{"formula": "monoclinic Ti5HfN6", "sg": "C2/m, monoclinic", "case": "-1.6% [100] uniaxial strain", "xc": "DFT-PBEsol", "distance from nitrogen to the furthest atom in its first coordination sphere [Å]": 2.179, "mean transverse strain ε_trans [%]": 0.389}